Calculated properties

Crystal  Symmetry  System  Theory  Remark  Result
initially bare RuAl(110), after adsorbing 1.0 H per nm²  -  reaction 1/2 H2(g) → H(surface), 1.00 nm² cell  rev-vdW-DF2//r2SCAN+rVV10  r2SCAN+rVV10 missed its lab check; r2SCAN+rVV10's magnetism here may be an artefact  mean reaction energy (from zero up to this coverage) -0.64 eV
the gas-phase dissociative electron attachment e⁻ + NHEt → NEt⁻ + H  -  parent molecule: ethylaminyl radical  B2GP-PLYP-D3(BJ)//ωB97X-D3(BJ)  not checked against measurements  thermochemical threshold energy at 0 K 3.36 eV
2H-WS2  P6_3/mmc, hexagonal  Si_W center  HSE06  -  highest stable charge 0.00 e; lowest stable charge -2 e
gas-phase dissociative electron attachment e⁻ + Sn(CH2Ph)Cl3 → Sn(CH2Ph)Cl2⁻ + Cl  -  -  r2SCAN-D4//ωB97X-D3(BJ)  not checked against measurements  thermochemical threshold energy at 0 K 0.38 eV
Rh(CH2CHCH2)3(ads) → Rh(CH2CHCH2)2(ads) + CH2CHCH2(ads) on O-covered Rh(111), initial O coverage 5.1 atoms nm⁻²  -  1.57 nm² cell  harmonic transition-state theory on RPBE//rev-vdW-DF2  only an estimate, as no saddle converged; may be too fast, as any rise to the separated fragments isn't counted; the reactant is unbound in this method, so this means little  log10 of the forward rate constant in s⁻¹ (200 °C) 5.6; log10 of the forward rate constant in s⁻¹ (300 °C) 6.8; log10 of the forward rate constant in s⁻¹ (400 °C) 7.7
4H-SiC  -  (H_i–V_Si) defect complex, 4H polytype, charge 0, spin 3/2, on the hexagonal site of Si, about C3v symmetry, nucleus: Si with 4 C at 1.85 to 1.89 Å, 1.85 Å from the atom with the most spin, mean of 3 alike  PBEsol on HSE06 geometries  a state with opposed spins is lower; not HSE06's ground state; the isotropic part lacks core polarization  isotropic ²⁹Si hyperfine coupling a 8.02 MHz; axial ²⁹Si hyperfine coupling b (A∥ = a + 2b) 0.07 MHz
β-Ga2O3  C2/m, monoclinic  Cr_Ga center, charge +1, spin 1, on the Ga site with 6 O at a mean 2.00 Å, about Cs symmetry, nucleus: Ga with 4 O at 1.83 to 1.89 Å, 3.44 Å from the atom with the most spin, mean of 2 alike  PBEsol on HSE06 geometries  -  quadrupole coupling eQVzz/h of ⁶⁹Ga 18.4 MHz; net spin on the atom (in its Voronoi cell) 0.001 electrons
amorphous InGaZnO4  -  O atom (bonded to 1 In and 2 Ga; 2.91 Å from the defect) at an O vacancy (charge 0; the missing O was bonded to 2 In and 1 Ga; nearest metals Ga at 1.7 Å, In at 1.9 Å, In at 2.7 Å, In at 3.5 Å and In at 3.6 Å)  HSE06 on r2SCAN geometries  such values missed their lab check; a learned potential made the glass  quadrupole coupling C_Q of ¹⁷O 5.02 MHz
gaseous IrClBr⁺  -  quintet, cation of: bromochloroiridium  B2GP-PLYP-D3(BJ)//ωB97X-D3(BJ)  a ground state's spin is unsure  electronic energy of the triplet relative to the quintet 0.13 eV
complexation equilibrium [Mn(H2O)6]²⁺ + C2H3O2⁻ ⇌ [Mn(C2H3O2)(H2O)4]⁺ + 2 H2O in water  -  ligand, in any protonation state: acetate  ωB97M-V/SMD//B3LYP-D4 with 12 explicit outer waters  this method missed its lab check; the method's mean absolute error on like measurements is 1.8 log units; a structure keeps a stray imaginary mode  log10 of the binding constant at 25 °C 0.7; standard Gibbs energy of reaction at 25 °C -3.7 kJ/mol
Al2 Lu1  Fd-3m, cubic  Cl_Lu center  r2SCAN  not checked against measurements  formation energy relative to that of Cl's most stable site (extreme Al-rich limit, where a native defect costs no energy) 0.00 eV; formation energy relative to that of Cl's most stable site (extreme Lu-rich limit, where a native defect costs no energy) 1.67 eV; formation energy relative to that of Cl's most stable site (chemical potentials midway between their two extremes) 0.00 eV
monoclinic Hf0.5Zr0.5O2, space group P21/c, with Sc on 12.5% and Nb on 12.5% of cation sites  -  stress-free, one quasi-random Hf12Zr12Sc4Nb4O64 cell  r2SCAN+rVV10  -  density 7.318 g/cm³; effective polar phonon frequency 344 cm-1
Hf1 O2  P2_1/c, monoclinic  baddeleyite structure, axes a < b < c, β = 100°, in biaxial tension in (001), equal strains in the plane, free along its normal  RPBE  -  mean in-plane true stress (at 0.8% biaxial strain) 2.92 GPa; mean in-plane true stress (at 1.4% biaxial strain) 5.01 GPa; mean in-plane true stress (at 1.7% biaxial strain) 6.00 GPa; mean in-plane true stress (at 2% biaxial strain) 6.98 GPa; mean in-plane true stress (at 2.5% biaxial strain) 8.49 GPa; mean in-plane true stress (at 3% biaxial strain) 9.84 GPa
amorphous Ta2O5 with 4.7 OH per nm²  -  MoO2Br2 adsorbed, 1.27 nm² cell, gas at 10 Pa  transition-state theory on HSE06-D3(BJ)//r2SCAN+rVV10  not checked against measurements; includes a surface proton's move; one patch of a glass that a learned potential made; the slab has a lower form  log10 of the equilibrium fractional coverage by the intact molecule, ignoring reactions (250 °C) 0.0
gas-phase ligand exchange Cu(Me-amd) + Al(CH3)3 → Cu(CH3) + Al(Me-amd)(CH3)2  -  Me-amd: N,N'-dimethylacetamidinate  ωB97X-D3(BJ)  -  reaction entropy at 298 K and 1 bar -23.2 J/(mol K); zero-point contribution to the reaction enthalpy 4.3 kJ/mol
indium gallium oxide (amorphous, 3 In per 1 Ga)  -  In atom (bonded to 6 O; 2.95 Å from the defect) at an O vacancy holding two H (charge +2; as one H on metal and a hydroxyl; the missing O was bonded to 1 In and 2 Ga; nearest metals Ga at 1.7 Å, Ga at 2.2 Å, In at 2.4 Å, In at 3.2 Å and Ga at 3.4 Å)  HSE06 on r2SCAN geometries  such values missed their lab check, which had only other elements; a learned potential made the glass; includes a lasting rearrangement of the glass  quadrupole coupling C_Q of ¹¹⁵In -292 MHz
H-passivated Ge(001) (2×1) in which the first atom's dimer partner is one Sn atom  -  reaction H* + H* → H2(g) (recombinative desorption) at neighbouring atoms of two dimers in one row (Ge-H and Ge-H), 2.56 nm² cell  r2SCAN+rVV10  not checked against measurements  reaction energy (to the separated products) 1.59 eV; reaction energy (to the adsorbed products, before desorption) 1.52 eV; desorption energy of the gaseous product 0.07 eV
oxygen vacancy in 1:1:4 amorphous In-Ga-Zn oxide (In:Ga:Zn cation ratio)  -  156-atom sample no. 4  HSE06 + transition-state theory with r2SCAN prefactors  a learned potential made the glass; not checked against measurements; the highest saddle's energy is only estimated  activation energy of the defect's diffusivity (charge +2, 100 to 400 °C) 1.52 eV; log10 of the diffusivity's Arrhenius prefactor in cm²/s (charge +2, 100 to 400 °C) -0.7
reaction acac* → CH3C(CH)O* + CH3CO* on Si-terminated CoSi2(111)  -  acac: acetylacetonate  rev-vdW-DF2  this method missed its lab check  activation barrier from the adsorbed reactant 0.63 eV
the fifth transition state in the aqueous cleavage of the Si-N bond of Si(NH2)2F-NHSiH3 (a cluster model of silicon nitride) by NH3  -  3 further explicit waters, etchant at 1 mol/L, associative path; at this point: H transfer  ωB97M-V/SMD//B3LYP-D4  -  Si-N Wiberg bond order (bond to the leaving group) 0.42; intrinsic atomic orbital charge on the central Si 1.76 e; intrinsic atomic orbital charge on the leaving N -0.93 e
ZrF4(100) in the β phase  -  top Zr atom (originally bonded to 6 F) carrying 1 py (py = pyridine), 1.54 nm² cell  r2SCAN+rVV10  -  Bader charge of the Zr atom 2.87 e; total Bader charge of the ligands 0.17 e; outward displacement of the Zr atom 0.06 Å; length of the Zr atom's shortest bond to the surface 2.07 Å; number of the Zr atom's remaining bonds to the surface 5
MoAs2  C2/m  r2SCAN structure, axes b < c < a  PBEsol + Boltzmann transport with a constant relaxation time  the same calculation in r2SCAN missed its lab check on Hall coefficients for a constant mean free path; a component's sign depends on the scattering that is assumed; so anisotropic that a polycrystal's value can lie far from the mean  ordinary weak-field Hall coefficient at 295 K (negative if electron-like) (averaged over directions) -1.29 ×10⁻¹⁰ m³/C
gaseous TiF4(OH2)  -  name: aquatetrafluorotitanium  ωB97M-V//ωB97X-D3(BJ)  not checked against measurements  vertical ionization energy 13.71 eV; vertical electron affinity 0.39 eV; adiabatic electron affinity (the anion is in loosely held pieces) 1.76 eV; anion vertical detachment energy (the anion is in loosely held pieces) 3.31 eV
junction of (110)-oriented bcc niobium with (0001)-oriented hcp ruthenium  -  listed from the bottom up, matched at 9:11 surface cells, strained by up to 0.1%, each crystal's close-packed rows turned from the last one's by 5°  LAK + Landauer transport  the same calculation in r2SCAN missed its lab check; an idealized interface  specific resistance 0.734 fΩ m²; mean electron reflection probability (incident from the lower Nb) 58.3 %; mean electron reflection probability (incident from the upper Ru) 54.6 %; Landauer conductance per area 0.7694 ×10¹⁵ S/m²